Calculated properties

When Zr2BC in Cmcm (on the lattice of Zr2BN) is calculated with GGA-PBEsol, the θ_D from elastic constants is 675.7 K.

We ran r²SCAN on AgNa4Cl5 in Immm and found that its θ_D from elastic constants is 273.9 K.

We ran AM05 on LiLaTe2 in R-3m and found that its θ_D from elastic constants is 197.8 K.

When Cs2SiCl5Br in I4mm is calculated with r²SCAN, the θ_D from elastic constants is 149.2 K.

When TiSiC2 in P63mc is calculated with GGA-PBEsol, the θ_D from elastic constants is 679.0 K.

We ran r²SCAN on HfFe5 in F-43m and found that its θ_D from elastic constants is 439.1 K.

We ran SOGGA11 on HfMnIrRh in F-43m and found that its θ_D from elastic constants is 266.1 K.

We ran GGA-PBEsol on Cu3VS3Te in R3m and found that its θ_D from elastic constants is 290.2 K.